Simulation summary

Calculations on tetragonal Ag<sub>2</sub>TaNbO<sub>6</sub> (P4/mmm) (temperature: 300) with self-consistent phonons (a learned potential corrected by r2SCAN, on DFT's structure as the potential relaxed it when warm) yield a lowest static frequency in the superlattice at 300 K by SCPH in a potential corrected to r2SCAN of -46 cm⁻¹, a static frequency of the softest mode that doubles the cell at 300 K by SCPH in a potential corrected to r2SCAN of -46 cm⁻¹, a static frequency of the lowest optical mode at Γ at 300 K by SCPH in a potential corrected to r2SCAN of 41 cm⁻¹, a static frequency of the lowest optical mode at Γ, if it's polar, at 300 K by SCPH in a potential corrected to r2SCAN of 41 cm⁻¹, an anharmonicity σ, with zero-point motion, at 300 K by SCPH in a potential corrected to r2SCAN of 0.47 and a volume at 300 K by SCPH in a potential corrected to r2SCAN of 12.40 Å³ per atom.